Computed values

Calculations on amorphous silicon calcium magnesium aluminum oxynitride (Si₀.₅₅Ca₀.₁₈Mg₀.₁₈Al₀.₀₉O₁.₂₆₁N₀.₂₂₃) with r2SCAN meta-GGA (remark: a learned potential made the glass) yield a static relative permittivity ε_r of 7.76.
Calculations on amorphous silicon aluminum calcium oxynitride (Si₀.₆₂Al₀.₂₂Ca₀.₁₆O₀.₇₆N₀.₆₄₇) with r2SCAN meta-GGA (remark: a learned potential made the glass) yield a static relative permittivity ε_r of 8.43.
With r2SCAN meta-GGA, we obtain for amorphous In57Ga33Zn10 oxide (remark: a learned potential made the glass) a static relative permittivity ε_r of 14.1.
Calculations on a-Y₀.₅₂Hf₀.₂₇La₀.₁₆Ta₀.₀₅O₁.₆₉ with r2SCAN meta-GGA (remark: a learned potential made the glass) yield a static relative permittivity ε_r of 21.1.